Calculated properties

Within transition-state theory on rev-vdW-DF2//r2SCAN+rVV10, the reaction Ru(tmm)(CO)3 → C7H5O3Ru* + H* (by C-H scission; Ru(tmm)(CO)3 = tricarbonyl(trimethylenemethane)ruthenium) at a full inhibitor layer of trimethylamine (bound by NMe3 → C3H8N* + ½ H2; 3.2 per nm²), less one molecule per cell, on clean (0001) surface of ruthenium (1.57 nm² cell, gas at 10 Pa) (remark: not checked against measurements; from a constrained structure, not a true saddle; other bonds change too; the rate leaves out the wait in a deeper state, so may be far too fast; the top may be a constrained point on the way into the layer; with estimated vibrations) is found to have a log10 of the net rate per site in s⁻¹, ignoring competing reactions (150 °C) of 1.9, a log10 of the net rate per site in s⁻¹, ignoring competing reactions (250 °C) of 1.3 and a log10 of the net rate per site in s⁻¹, ignoring competing reactions (350 °C) of 1.0.

Within transition-state theory on r2SCAN+rVV10, the reaction O-H* + Ru(tmm)(CO)3 → O-Ru(CO)3(tmm·H)* (Ru(tmm)(CO)3 = tricarbonyl(trimethylenemethane)ruthenium) at a full inhibitor layer of pivalic acid (bound by tBuCOOH + OH* → C5H9O2* + H2O; 2.8 per nm²), less one molecule per cell, on non-crystalline SiO2 with 4.1 surface OH groups per square nanometer (1.45 nm² cell, gas at 10 Pa) (remark: not checked against measurements; an unconfirmed saddle; one patch of a glass that a learned potential made; the product can fall back, so it assumes a further step that takes 1 s; the slab has a lower form; with estimated vibrations) is found to have a log10 of the net rate per site in s⁻¹, ignoring competing reactions (150 °C) of -11.4, a log10 of the net rate per site in s⁻¹, ignoring competing reactions (250 °C) of -10.6 and a log10 of the net rate per site in s⁻¹, ignoring competing reactions (350 °C) of -11.2.

The reaction SiH(NMe2)3 → Si(NMe2)3* + H* (SiH(NMe2)3 = tris(dimethylamino)silane) at a full inhibitor layer of butanethiol (bound by BuSH → C4H9* + S* + ½ H2; 2.7 per nm²) on clean (110) surface of tungsten (1.48 nm² cell, gas at 10 Pa) was studied in transition-state theory on optB88-vdW//r2SCAN+rVV10 (remark: not checked against measurements; with estimated vibrations), where its log10 of the net rate per site in s⁻¹, ignoring competing reactions (150 °C) equals -11.9, its log10 of the net rate per site in s⁻¹, ignoring competing reactions (250 °C) equals -10.4 and its log10 of the net rate per site in s⁻¹, ignoring competing reactions (350 °C) equals -9.4.

The reaction SiMe3(NHSiMe3) → hmds* + H* (by N-H scission, opening one of the surface's Si-N bonds; SiMe3(NHSiMe3) = hexamethyldisilazane) on amorphous Si3N4 with 4.3 NH2 and 4.3 NH per nm² (1.16 nm² cell, gas at 10 Pa) was studied in transition-state theory on HSE06-D3(BJ)//r2SCAN+rVV10 (remark: r2SCAN+rVV10 missed its lab check on sticking probabilities; its edge-sharing tetrahedra may be unusually reactive; one patch of a glass that a learned potential made; the product can fall back, so it assumes a further step that takes 1 s; the saddle covers only part of the step; the slab has a lower form; with estimated vibrations), where its log10 of the net rate per site in s⁻¹, ignoring competing reactions (150 °C) equals -17.8, its log10 of the net rate per site in s⁻¹, ignoring competing reactions (250 °C) equals -15.9, its log10 of the net rate per site in s⁻¹, ignoring competing reactions (350 °C) equals -16.0 and its log10 of the net rate per site in s⁻¹, ignoring competing reactions (450 °C) equals -16.2.

The reaction OH* + PhSH → SPh* + H2O (PhSH = benzenethiol) on non-crystalline HfO2 with 6.7 surface OH groups per square nanometer (1.19 nm² cell, gas at 10 Pa) was studied in transition-state theory on HSE06-D3(BJ)//r2SCAN+rVV10 (remark: r2SCAN+rVV10 missed its lab check on sticking probabilities; an approximate top, which may be no true saddle; one patch of a glass that a learned potential made; the product can fall back, so it assumes a further step that takes 1 s; with estimated vibrations), where its log10 of the net rate per site in s⁻¹, ignoring competing reactions (150 °C) equals -1.1, its log10 of the net rate per site in s⁻¹, ignoring competing reactions (250 °C) equals -2.3, its log10 of the net rate per site in s⁻¹, ignoring competing reactions (350 °C) equals -1.6 and its log10 of the net rate per site in s⁻¹, ignoring competing reactions (450 °C) equals -1.0.

The reaction [C3H7O]* + MoO2Cl2 → Cl* + [C3H7O]MoO2Cl at a full inhibitor layer of isopropanol (bound by iPrOH + OH* → C3H7O* + H2O; 3.6 per nm²) on amorphous Al2O3 with 7.2 OH per nm² (1.11 nm² cell, gas at 10 Pa) was studied in transition-state theory on ωB97M-V//r2SCAN+rVV10 (remark: not checked against measurements; from a constrained structure, not a true saddle; one patch of a glass that a learned potential made; the constraint may raise the top; the slab has a lower form; the true top may be higher; with estimated vibrations), where its log10 of the net rate per site in s⁻¹, ignoring competing reactions (250 °C) equals 0.1, its log10 of the net rate per site in s⁻¹, ignoring competing reactions (400 °C) equals -0.3 and its log10 of the net rate per site in s⁻¹, ignoring competing reactions (550 °C) equals -0.4.

The reaction MoOCl4 → MoOCl3* + Cl* at a full inhibitor layer of pyridine (bound by pyridine → C5H4N* + ½ H2; 4.6 per nm²) on clean (110) surface of molybdenum (1.54 nm² cell, gas at 10 Pa) was studied in transition-state theory on rev-vdW-DF2//r2SCAN+rVV10 (remark: not checked against measurements; a higher saddle may lie on the way; each molecule is taken to wait as the bound ion; from a constrained structure, not a true saddle; the adsorbed precursor is ionized, so this holds only at about one per cell; the product can fall back, so it assumes a further step that takes 1 s; the top may be a constrained point on the way into the layer; with estimated vibrations), where its log10 of the net rate per site in s⁻¹, ignoring competing reactions (250 °C) equals -8.4, its log10 of the net rate per site in s⁻¹, ignoring competing reactions (400 °C) equals -3.9 and its log10 of the net rate per site in s⁻¹, ignoring competing reactions (550 °C) equals -2.8.

Within transition-state theory on optB88-vdW//r2SCAN+rVV10, the reaction Mo(PhEt)2 → C16H19Mo* + H* (by C-H scission, on the surface's metal atoms; Mo(PhEt)2 = bis(ethylbenzene)molybdenum) at a full inhibitor layer of bis(dimethylamino)dimethylsilane (bound by SiMe2(NMe2)2 → SiC4H12N* + C2H6N*; 1.1 per nm²), less one molecule per cell, on clean TiN(100) surface (1.78 nm² cell, gas at 10 Pa) (remark: not checked against measurements; a structure isn't fully relaxed; from a constrained structure, not a true saddle; with estimated vibrations) is found to have a log10 of the net rate per site in s⁻¹, ignoring competing reactions (150 °C) of -1.0, a log10 of the net rate per site in s⁻¹, ignoring competing reactions (250 °C) of -1.2 and a log10 of the net rate per site in s⁻¹, ignoring competing reactions (350 °C) of -1.2.